Computed values

InAlSc<sub>4</sub>Y<sub>2</sub>N<sub>8</sub> (P-1, #2) / PW91 / electron effective mass m*: 0.35 m_e
HfZrO4 (P21) / GGA-PBEsol / electron effective mass m*: 1.32 m_e
ZrHf<sub>3</sub>Y<sub>4</sub>O<sub>14</sub> (R-3m, #166) / PW91 / electron effective mass m*: 0.68 m_e
BN (P-6m2), sheet, 3 layers / non-SCC DFTB+LJ (tight binding) / electron effective mass m*: 0.54 m_e
TiZrHfGeO<sub>8</sub> (P222, #16) / r²SCAN (remark: doubtful) / electron effective mass m*: 2.65 m_e
YLuO<sub>3</sub> (Cm, #8) / r²SCAN / electron effective mass m*: 1.12 m_e
As2Se3 (P21/c) / DFT-LDA (remark: doubtful: the k-points may have missed a band edge, or a crossing of bands) / electron effective mass m*: 0.42 m_e [experiment: As2Se3 (phase not stated): electron mass = 0.36 m_e]
defect stannite zinc indium selenide (I-42m, #121) / r²SCAN / electron effective mass m*: 0.14 m_e
Cs<sub>3</sub>HF<sub>2</sub> (Immm, #71) / DFT-LDA (remark: doubtful) / electron effective mass m*: 0.59 m_e
BiTeCl (bismuth tellurium chloride) (P6<sub>3</sub>mc, #186), sheet, 2 layers / DFT-LDA / electron effective mass m*: 0.18 m_e
V<sub>2</sub>NbTaSe<sub>10</sub> (Cm, #8) / GGA-PBE (remark: doubtful: the gap is so narrow that the bands may be inverted) / electron effective mass m*: 1.60 m_e
Ge<sub>4</sub>S<sub>2</sub>SeTe (Pm, #6), sheet, 2 layers / rev-vdW-DF2 / electron effective mass m*: 0.21 m_e
CdCl<sub>2</sub> (cadmium dichloride) (P-4m2, #115) / r2SCAN+D3(BJ) / electron effective mass m*: 0.37 m_e
A-type yttrium sesquioxide / AM05 / electron effective mass m*: 0.79 m_e
triclinic Hg₃Cd₅SSeTe₆ (P1, No. 1) / r²SCAN / electron effective mass m*: 0.04 m_e
ordered Mg<sub>0.5</sub>Zn<sub>0.5</sub>Se (P-4m2, #115) / GGA-PBEsol / electron effective mass m*: 0.14 m_e
CsKPbO3 (P21/m) / PBE+D3 / electron effective mass m*: 0.45 m_e
Ga<sub>3</sub>AlIn<sub>4</sub>S<sub>2</sub>Se<sub>6</sub> (P3m1, #156) / PBE+D3(BJ) / electron effective mass m*: 0.13 m_e
Zr<sub>2</sub>LaNaO<sub>6</sub> (Imm2, #44) / GGA-PBE / electron effective mass m*: 0.94 m_e
Ta<sub>2</sub>Y<sub>3</sub>La<sub>3</sub>O<sub>14</sub> (Pm, #6) / GGA-PBE (remark: doubtful) / electron effective mass m*: 1.57 m_e
Cd<sub>7</sub>ZnS<sub>4</sub>Se<sub>3</sub>Te (Pm, #6) / GGA-PBE / electron effective mass m*: 0.08 m_e
BiAgOCl<sub>2</sub> (Cmcm, #63), sheet, 1 layer / DFT-LDA / electron effective mass m*: 0.38 m_e
M-yttrium orthotantalate / r2SCAN+D3(BJ)-ATM (remark: doubtful) / electron effective mass m*: 1.37 m_e
ordered Mg<sub>0.5</sub>Zn<sub>0.5</sub>Cl<sub>2</sub> (C2/m, #12) / PBE+D3(BJ) / electron effective mass m*: 0.47 m_e